Formula, Method, Remark, Fraction of Al atoms with coordination number 4 [%], Fraction of Al atoms with coordination number 5 [%], Fraction of Al atoms with coordination number 6 [%]
amorphous Al-Sn-Zn oxide (Al:Sn:Zn = 1:2:4), r2SCAN meta-GGA, a learned potential made the glass; not checked against measurements, 65, 32, 3